DFT results

Within AMSET (r2SCAN's bands fitted to HSE06's, with spin-orbit coupling), hexagonal ScAgO₂ (#194) (temperature: 300, bands: hse06, carriers: holes, doping: 19) is found to have a share of polar phonons in the pure crystal's scattering of holes at 300 K of 74 %, a rate at which polar phonons scatter holes in the pure crystal at 300 K of 41.1 per ps and a Seebeck coefficient with 10¹⁹ holes per cm³ at 300 K by AMSET of 505 μV/K.
monoclinic CsTeSe₃ (#14) was studied in AMSET without the carriers' screening of phonons (r2SCAN's bands fitted to HSE06's, with spin-orbit coupling), where its share of polar phonons in the pure crystal's scattering of holes at 300 K equals 99 %, its ratio of the best axis's peak power factor with holes at 300 K by AMSET to the worst axis's at that doping equals 8.0, its peak power factor with holes at 300 K by AMSET along the best axis equals 6.2 μW/(cm K²), its conductivity with 10¹⁹ holes per cm³ at 300 K by AMSET equals 52 S/cm and its mobility with 10¹⁹ holes per cm³ at 300 K by AMSET equals 32 cm²/(V s).
tetragonal SnIn₂ZnP₄ (#121) was studied in AMSET without the carriers' screening of phonons (r2SCAN's bands fitted to HSE06's, with spin-orbit coupling), where its share of polar phonons in the pure crystal's scattering of holes at 300 K equals 86 %, its ratio of the best axis's peak power factor with holes at 300 K by AMSET to the worst axis's at that doping equals 1.0, its peak power factor with holes at 300 K by AMSET along the best axis equals 22.5 μW/(cm K²), its conductivity with 10¹⁹ holes per cm³ at 300 K by AMSET equals 137 S/cm and its mobility with 10¹⁹ holes per cm³ at 300 K by AMSET equals 85 cm²/(V s).
Al4SnSb2Te (I-42m) was studied in AMSET without the carriers' screening of phonons (r2SCAN's bands fitted to HSE06's, with spin-orbit coupling), where its share of polar phonons in the pure crystal's scattering of holes at 300 K equals 80 %, its ratio of the best axis's peak power factor with holes at 300 K by AMSET to the worst axis's at that doping equals 1.1, its peak power factor with holes at 300 K by AMSET along the best axis equals 18.2 μW/(cm K²), its conductivity with 10¹⁹ holes per cm³ at 300 K by AMSET equals 204 S/cm and its mobility with 10¹⁹ holes per cm³ at 300 K by AMSET equals 127 cm²/(V s).
Within AMSET without the carriers' screening of phonons (r2SCAN's bands fitted to HSE06's, with spin-orbit coupling), tetragonal InKTe₂ (#140) is found to have a share of polar phonons in the pure crystal's scattering of holes at 300 K of 98 %, a ratio of the best axis's peak power factor with holes at 300 K by AMSET to the worst axis's at that doping of 1.6, a peak power factor with holes at 300 K by AMSET along the best axis of 10.5 μW/(cm K²), a conductivity with 10¹⁹ holes per cm³ at 300 K by AMSET of 20 S/cm and a mobility with 10¹⁹ holes per cm³ at 300 K by AMSET of 12 cm²/(V s).
Within AMSET without the carriers' screening of phonons (r2SCAN's bands fitted to HSE06's, with spin-orbit coupling), monoclinic Zn₂HgSe₃ (#9) is found to have a share of polar phonons in the pure crystal's scattering of holes at 300 K of 97 %, a ratio of the best axis's peak power factor with holes at 300 K by AMSET to the worst axis's at that doping of 1.2, a peak power factor with holes at 300 K by AMSET along the best axis of 6.0 μW/(cm K²), a conductivity with 10¹⁹ holes per cm³ at 300 K by AMSET of 35 S/cm and a mobility with 10¹⁹ holes per cm³ at 300 K by AMSET of 22 cm²/(V s).
Within AMSET without the carriers' screening of phonons (r2SCAN's bands fitted to HSE06's, with spin-orbit coupling), MgCaGeO₄ olivine is found to have a share of polar phonons in the pure crystal's scattering of holes at 300 K of 92 %, a ratio of the best axis's peak power factor with holes at 300 K by AMSET to the worst axis's at that doping of 1.5, a peak power factor with holes at 300 K by AMSET along the best axis of 2.7 μW/(cm K²), a conductivity with 10¹⁹ holes per cm³ at 300 K by AMSET of 3 S/cm and a mobility with 10¹⁹ holes per cm³ at 300 K by AMSET of 2 cm²/(V s).
rhombohedral In₂SrN₂ (#166) was studied in AMSET without the carriers' screening of phonons (r2SCAN's bands fitted to HSE06's, with spin-orbit coupling), where its share of polar phonons in the pure crystal's scattering of holes at 300 K equals 92 %, its ratio of the best axis's peak power factor with holes at 300 K by AMSET to the worst axis's at that doping equals 10.9, its peak power factor with holes at 300 K by AMSET along the best axis equals 23.9 μW/(cm K²), its conductivity with 10¹⁹ holes per cm³ at 300 K by AMSET equals 138 S/cm and its mobility with 10¹⁹ holes per cm³ at 300 K by AMSET equals 86 cm²/(V s).